Simulation summary

V_O with added N near the a-HfO2/a-In3GaZn2O8 interface (0.5 Å into the amorphous In3GaZn2O8 from interface 2) was studied in HSE06 (remark: one site in one model; the defect moves or rebonds away from this site; a lower structure may be missing; not checked against measurements), where its binding energy of N relative to a free N atom (positive if bound), Fermi level at the VBM of amorphous In3GaZn2O8 equals 6.44 eV and its dissociation energy for release of a free N atom, EF at midgap of a-In3GaZn2O8 equals 3.04 eV.

Within HISS, V_O with added N near the a-SiO2/a-InGaZnO4 interface (3.1 Å into the amorphous InGaZnO4 from interface 2) (remark: one site in one model; not checked against measurements) is found to have a binding energy with respect to atomic N (positive = exothermic binding), q = +1 → +1 of 3.13 eV, a binding energy with respect to atomic N (positive = exothermic binding), q = 0 → 0 of 3.83 eV and a detachment energy of nitrogen as a free atom when the Fermi level lies at the conduction band edge of amorphous InGaZnO4 of 4.87 eV.